Simulation summary

At the transition-state theory on rev-vdW-DF2//r²SCAN+rVV10 level, the reaction Mo(NMe2)4 → Mo(NMe2)3* + NMe2* (Mo(NMe2)4 = tetrakis(dimethylamido)molybdenum) at a full inhibitor layer of aniline (bound by aniline → C6H6N* + ½ H2; 2.6 per nm²) on bare Mo(110) slab (supercell area 1.54 nm², p_gas = 10 Pa) (remark: not checked against measurements; a structure isn't fully relaxed; from a constrained structure, not a true saddle; with estimated vibrations) shows a log10 of the rate constant of the reaction from the adsorbed state in s⁻¹ (250 °C) of -30.9.
According to transition-state theory on rev-vdW-DF2//r²SCAN+rVV10, the reaction O-H* + SiH2(NEt2)2 → O-SiH(NEt2)2* + H2 (SiH2(NEt2)2 = bis(diethylamino)silane) on SiOCH, modeled as methylated amorphous SiO2 with 2.8 Si-CH3 and 1.4 OH per nm² (supercell area 1.45 nm², p_gas = 10 Pa) (remark: this method missed its lab check on sticking probabilities; one patch of a glass that a learned potential made; the slab may have a lower form; with estimated vibrations) has a log10 of the net rate per site in s⁻¹, ignoring competing reactions (150 °C) of -10.9, a log10 of the net rate per site in s⁻¹, ignoring competing reactions (250 °C) of -9.5, a log10 of the net rate per site in s⁻¹, ignoring competing reactions (350 °C) of -8.5 and a log10 of the net rate per site in s⁻¹, ignoring competing reactions (450 °C) of -7.8.
According to r²SCAN+rVV10, a Si dangling bond (backed by three Si, a model of the Pb1 centre) near the interface of SiO2/Si(001) interface (0.6 Å into the Si from interface 2, total charge 0, reaction: Si-H + HF → Si-F + H2) (remark: one path at one site in one model; the products have a lower arrangement; not checked against measurements) has an energy of the final state relative to the neutral passivated site alone and HF in the gas of -0.72 eV.
At the DFT (r2SCAN) level, vacancy-mediated Ta diffusion in ScAl3 (Pm-3m) (substitutional on the Al site, paired with V_Al) (remark: this method missed its lab check; sensitive to the numerical settings) shows an activation energy of diffusion at a fixed vacancy concentration of 1.45 eV.
At the transition-state theory with Eckart tunneling on PBE0-D3(BJ)//ωB97X-D3(BJ) level, the gas-phase abstraction Ir(EtCp)(chd) + CH3 → Ir(cyclo[C(CH2CH2)CHCHCHCH])(chd) + CH4 (chd: 1,3-cyclohexadiene) (remark: not checked against measurements) shows a log10 of the rate constant in cm³ molecule⁻¹ s⁻¹ (100 °C, high-pressure limit) of -18.7, a log10 of the rate constant in cm³ molecule⁻¹ s⁻¹ (200 °C, high-pressure limit) of -17.7, a log10 of the rate constant in cm³ molecule⁻¹ s⁻¹ (300 °C, high-pressure limit) of -17.0 and a log10 of the rate constant in cm³ molecule⁻¹ s⁻¹ (400 °C, high-pressure limit) of -16.5.
At the a collision-limit estimate on ωB97M(2)//PBE0-D3(BJ) level, the gas-phase reaction Mn(iPr-fmd)2 → Mn(iPr-fmd) + iPr-fmd (iPr-fmd: N,N'-diisopropylformamidinato) (remark: not checked against measurements) shows a log10 of an upper bound on the high-pressure rate constant in s⁻¹ (200 °C) of -22.8, a log10 of an upper bound on the high-pressure rate constant in s⁻¹ (300 °C) of -15.1 and a log10 of an upper bound on the high-pressure rate constant in s⁻¹ (400 °C) of -9.7.
At the HSE06 on r²SCAN geometries level, an In atom (bonded to 5 O at 2.06 to 2.29 Å) in low-density amorphous InGaZnO4 (5.24 g/cm³) (quenched structure 3, no defects) (remark: such values missed their lab check, which had only other elements; a learned potential made the glass) shows a quadrupole coupling C_Q of ¹¹⁵In of -295 MHz.
At the B3LYP-D4/C-PCM level, the fourth transition state in the aqueous cleavage of the Si-O bond of Si(OSiH3)F2-OSiH3 (a cluster model of SiO2) by F⁻ with NH4⁺ (3 further explicit waters, etchant at 1 mol/L, its parts already together, associative path; at this point: Si-O breaks) shows a Si-O distance (bond to the leaving group) of 2.487 Å and a magnitude of the imaginary frequency of 68 cm-1.
At the r²SCAN ΔSCF on r²SCAN+rVV10 geometries level, a surface Al atom (bonded to 3 O, and to Se of the adsorbate; 0.6 Å above the adsorbate-free surface's top heavy atom) beside reacted H2Se (split into HSe (on Al) and H (on O)) on pristine (0001) facet of α-phase Al2O3 (coverage = 0.73/nm2) (remark: its lab check passed, but had no case like this; other products may be lower) shows a core-level Al 2p3/2 binding-energy shift (relative to the substrate's own line) of -0.32 eV, an initial-state part of the Al 2p3/2 shift (relative to the substrate's own line) of -0.44 eV and a final-state (screening) part of the Al 2p3/2 shift (relative to the substrate's own line) of 0.12 eV.
At the B2GP-PLYP-D3(BJ)//ωB97X-D3(BJ) level, the gas-phase dissociative ionization e⁻ + SiH3(CH2tBu) → SiH3 + CH2tBu⁺ (rearranged) + 2 e⁻ (remark: not checked against measurements) shows a thermochemical threshold energy at 0 K of 10.01 eV.
At the DFT (r2SCAN) level, a F–H defect pair (F_O–H_i) in monoclinic HfO2 (P2_1/c) (O site in a shell of 3 Hf, mean radius 2.08 Å, charge states -1 and -2 with net moments of 1 μB and 0 μB respectively, the -2 state being metastable) (remark: one charge is never the lowest (negative U); one charge would lose its carrier to a band; from an extrapolated curve; such barriers missed their lab check, and real ones can be far lower) shows a Marcus capture barrier (electron capture at charge -1) of 0.32 eV.
At the rev-vdW-DF2//r²SCAN+rVV10 level, the SiH4/β-Si3N4(0001) adsorption system, bare surface (not dissociated, surface concentration 0.67E14 cm-2) (remark: not checked against measurements; the surface is metastable, as it has a lower form; at best metastable, as a reacted form is lower in r2SCAN+rVV10) shows an adsorption energy (negative if bound) of -0.90 eV.